First-principles data

germanium, hydrogen on a lattice site, net charge -3, off-centre H in the optimised geometry, akin to an interstitial with an adjacent vacancy / GGA-PBEsol (remark: rough, as its electronic state depends on the k-points) / distance from H to Ge (the nearest Ge among the neighbors of H and of its starting site) 1.58 Å / distance from H to Ge (the 2nd to 4th nearest Ge among the neighbors of H and of its starting site) 2.52 Å